DFT results

Experiment gives GeS (Pnma) a density of 4.24 g/cm³ (orthorhombic) and a cohesive energy of 715 kJ/mol (heats of formation). According to r2SCAN, orthorhombic GeS (space group Pnma) has a density of 3.93 g/cm³, an energy above competing phases of 44 meV/atom and a cohesive energy of 3.67 eV/atom.
At the r²SCAN+rVV10 level, Ca2AsBr (space group #166) shows a density of 3.51 g/cm³ and a cohesive energy of 4.05 eV/atom.